First-principles data

Within DFT-PBEsol, a tetragonal strontium hafnate(100) slab (11.6 Å slab) (remark: doubtful: it includes the strain energy of another functional's geometry) is found to have a surface energy of 1.38 J/m2.

Within WC, the (110) surface of TiNbCu4 in Amm2 (7.7 Å film) (remark: doubtful: it includes the strain energy of another functional's geometry) is found to have a surface energy of 2.46 J/m2.

a vanadium disulfide(100) slab in #136 (11.3 Å slab) was studied in DFT-PBE (remark: doubtful: it includes the strain energy of another functional's geometry), where its surface energy equals 0.26 J/m2.

Within DFT-r2SCAN, the (110) surface of rutile WO2 in P42/mnm (14.0 Å film) is found to have a surface energy of 1.79 J/m2.

The (110) surface of In2NP in Pmc21 (10.0 Å film) was studied in r²SCAN+D4 (remark: doubtful: it includes the strain energy of another functional's geometry), where its surface energy equals 0.84 J/m2.

a SnHfO4(100) slab in #65 (6.8 Å slab) was studied in DFT-PBEsol, where its surface energy equals 0.91 J/m2.

Within PET-OMat-S (machine-learned potential), the (110) surface of Co in Fm-3m (4.9 Å film) is found to have a surface energy of 2.47 J/m2. In experiments on Co (Fm-3m), the mean surface energy is 2.282 J/m² (high temperature, near melting point).

The (001) surface of Al2Cu in Immm (16.6 Å film) was studied in PW91 (remark: doubtful: it includes the strain energy of another functional's geometry), where its surface energy equals 0.88 J/m2.

Within SevenNet-0 (machine-learned potential), a fcc palladium(110) slab (21.9 Å slab) is found to have a surface energy of 1.39 J/m2. In experiments on Pd (fcc, Fm-3m), the mean surface energy is 2.1 J/m².

Within DFT (LDA), a zinc germanium nitride(11-20) slab in #160 (9.5 Å slab) (remark: doubtful: it includes the strain energy of another functional's geometry) is found to have a surface energy of 1.52 J/m2.

Within SevenNet-l3i5 (machine-learned potential), a gold(110) slab in #225 (10.1 Å slab) is found to have a surface energy of 0.95 J/m2. In the lab, Au (Fm-3m) shows a mean surface energy of 1.35 J/m² (solid-vapor interface).

Within PET-OMat-S (machine-learned potential), a LiYS2(11-20) slab in #166 (5.8 Å slab) is found to have a surface energy of 0.97 J/m2.

a Ti2IrNiSi2(100) slab in #31 (5.6 Å slab) was studied in DFT-r2SCAN, where its surface energy equals 2.65 J/m2.

Within DFT-PBE, a body-centered tetragonal indium(001) slab (9.2 Å slab) is found to have a surface energy of 0.37 J/m2. Experimentally, In (I4/mmm) has a mean surface energy of 0.63 J/m² (generally measured just below melting point).

Within MEAM (force field), an α′-CoFe(110) slab (7.9 Å slab) is found to have a surface energy of 2.46 J/m2.

The (11-20) surface of PdPtTe2 in P-3m1 (8.4 Å film) was studied in DFT-PBEsol, where its surface energy equals 0.57 J/m2.

a niobium iron antimonide(110) slab in #216 (12.6 Å slab) was studied in MACE-MPA-0+D3(BJ) (machine-learned potential), where its surface energy equals 2.31 J/m2.

Within DFT (LDA), the (010) surface of Cd5SeTe4 in R3m (6.8 Å film) (remark: doubtful: it includes the strain energy of another functional's geometry) is found to have a surface energy of 0.37 J/m2.

a PtNiSn2(010) slab in #58 (3.5 Å slab) was studied in SevenNet-l3i5 (machine-learned potential), where its surface energy equals 0.73 J/m2.

a MnFe2Co(010) slab in #44 (6.0 Å slab) was studied in MEAM (force field), where its surface energy equals 2.12 J/m2.

a hafnium titanate(010) slab in #18 (7.6 Å slab) was studied in DFT-PBE (remark: doubtful: it includes the strain energy of another functional's geometry), where its surface energy equals 1.23 J/m2.

a WGeSi(001) slab in #63 (11.5 Å slab) was studied in DFT-PBE (remark: doubtful: it includes the strain energy of another functional's geometry), where its surface energy equals 1.91 J/m2.

The (110) surface of B19 MoIr in Pmma (10.6 Å film) was studied in PET-MAD-S 1.6 (machine-learned potential), where its surface energy equals 3.27 J/m2.

Within vdW-DF, the (010) surface of TiVO4 in Cmmm (13.0 Å film) (remark: doubtful: it includes the strain energy of another functional's geometry) is found to have a surface energy of 0.38 J/m2.